Computed values

We ran HSE06 at r2SCAN's lattice on Si on In's site next to a vacancy of P in zinc-blende InP (F-43m) (charge 0, Cs symmetry) and found that its mean distance from Si to 3 P neighbours (for the defect's Si, 64-site cell, one k-point) is 2.374 Å.